First-principles data

When amorphous Hf$_{0.6}$La$_{0.4}$O$_{1.8}$ is calculated with r²SCAN (remark: a learned potential made the glass), the ε$_{s}$ is 21.2.